DFT results

When MnCo4In3 (R-3m) (+1% biaxial strain in the (0001) plane) is calculated with PBEsol+DMFT, the largest lasting moment of a d shell in the paramagnet is 3.618 μB and the largest instantaneous moment of a d shell is 3.763 μB.

When C16H24F4CuN2 (#5) is calculated with PBEsol+DMFT, the largest lasting moment of a d shell in the paramagnet is 0.934 μB and the largest instantaneous moment of a d shell is 0.977 μB.

When BaLaTi2O6 (P4/mmm) (at 20 GPa) is calculated with PBEsol+DMFT, the largest lasting moment of a d shell in the paramagnet is 0.151 μB, the largest instantaneous moment of a d shell is 1.261 μB and the mass enhancement of the quasiparticles is 1.313.

We ran PBEsol+DMFT on rock-salt TiC (Fm-3m) (-0.5% uniaxial strain along [110]) and found that its largest lasting moment of a d shell in the paramagnet is 0.000 μB, its largest instantaneous moment of a d shell is 1.484 μB and its mass enhancement of the quasiparticles is 1.038.

When LaRhNiSnSb (#129) (-3% equibiaxial strain in (100), other strain components zero) is calculated with PBEsol+DMFT, the largest lasting moment of a d shell in the paramagnet is 0.133 μB, the largest instantaneous moment of a d shell is 1.167 μB and the mass enhancement of the quasiparticles is 1.127.

We ran PBEsol+DMFT on Pb2Ti2O5 (#47) (remark: doubtful: differences from other cells or methods may come from unequal k-meshes, smearings or other settings) and found that its largest lasting moment of a d shell in the paramagnet is 0.110 μB, its largest instantaneous moment of a d shell is 1.269 μB and its mass enhancement of the quasiparticles is 1.081.

We ran PBEsol+DMFT on CoPtNi3Al5 (#99) (P4mm-ordered, unlike-pair fraction 18%) and found that its largest lasting moment of a d shell in the paramagnet is 0.187 μB, its largest instantaneous moment of a d shell is 1.323 μB and its mass enhancement of the quasiparticles is 1.182.

When Sr4CoAg3 (R-3m) is calculated with PBEsol+DMFT (remark: not the ground state), the largest lasting moment of a d shell in the paramagnet is 1.474 μB, the largest instantaneous moment of a d shell is 1.714 μB and the mass enhancement of the quasiparticles is 2.803.

When MnB4 (#58) (+3% equibiaxial strain in (100), other strain components zero) is calculated with PBEsol+DMFT, the largest lasting moment of a d shell in the paramagnet is 0.533 μB, the largest instantaneous moment of a d shell is 1.825 μB and the mass enhancement of the quasiparticles is 2.159.

When CrCd3Te4 (#215) (lattice fixed to that of CrCu3Te4) is calculated with PBEsol+DMFT, the largest lasting moment of a d shell in the paramagnet is 4.488 μB and the largest instantaneous moment of a d shell is 4.549 μB.

When Fe2Co7 (#162) is calculated with PBEsol+DMFT, the largest lasting moment of a d shell in the paramagnet is 1.451 μB, the largest instantaneous moment of a d shell is 2.237 μB and the mass enhancement of the quasiparticles is 2.285.

We ran PBEsol+DMFT on Hf3CuCo2 (#164) and found that its largest lasting moment of a d shell in the paramagnet is 0.421 μB, its largest instantaneous moment of a d shell is 1.499 μB and its mass enhancement of the quasiparticles is 1.422.

We ran PBEsol+DMFT on Lu2IrCo (P4/mmm) and found that its largest lasting moment of a d shell in the paramagnet is 0.488 μB, its largest instantaneous moment of a d shell is 1.504 μB and its mass enhancement of the quasiparticles is 1.842.

We ran PBEsol+DMFT on Fe2Rh3Pt2 (#12) (remark: not the ground state) and found that its largest lasting moment of a d shell in the paramagnet is 2.693 μB and its largest instantaneous moment of a d shell is 2.908 μB.

We ran PBEsol+DMFT on Mn2NiSn3 (#65) and found that its largest lasting moment of a d shell in the paramagnet is 2.880 μB and its largest instantaneous moment of a d shell is 3.191 μB.

We ran PBEsol+DMFT on V3Se4Te2 (#156) and found that its largest lasting moment of a d shell in the paramagnet is 0.754 μB, its largest instantaneous moment of a d shell is 1.996 μB and its mass enhancement of the quasiparticles is 1.676.

When CrWB8 (Pmn21) (at 8 GPa) is calculated with PBEsol+DMFT, the largest lasting moment of a d shell in the paramagnet is 0.109 μB, the largest instantaneous moment of a d shell is 1.782 μB and the mass enhancement of the quasiparticles is 1.065.

When Ba6FeCoC8 (#2) is calculated with PBEsol+DMFT, the largest lasting moment of a d shell in the paramagnet is 1.147 μB, the largest instantaneous moment of a d shell is 1.823 μB and the mass enhancement of the quasiparticles is 2.470.

We ran PBEsol+DMFT on Ni5GaP (#123) and found that its largest lasting moment of a d shell in the paramagnet is 0.043 μB, its largest instantaneous moment of a d shell is 0.994 μB and its mass enhancement of the quasiparticles is 1.326.

When NiO (#87) is calculated with PBEsol+DMFT, the largest lasting moment of a d shell in the paramagnet is 1.827 μB and the largest instantaneous moment of a d shell is 1.877 μB.

We ran PBEsol+DMFT on Zr2RuPt3Si4 (#115) (at 5 GPa) and found that its largest lasting moment of a d shell in the paramagnet is 0.031 μB, its largest instantaneous moment of a d shell is 1.408 μB and its mass enhancement of the quasiparticles is 1.011.

When Cu2TiS3 (#9) (lattice fixed to that of Cu2SnS3) is calculated with PBEsol+DMFT, the largest lasting moment of a d shell in the paramagnet is 0.061 μB and the largest instantaneous moment of a d shell is 1.487 μB.

When LaMnIn5 (#123) is calculated with PBEsol+DMFT, the largest lasting moment of a d shell in the paramagnet is 2.911 μB and the largest instantaneous moment of a d shell is 3.194 μB.

When Li2MnCl4 (#121) is calculated with PBEsol+DMFT, the largest lasting moment of a d shell in the paramagnet is 4.841 μB and the largest instantaneous moment of a d shell is 4.857 μB.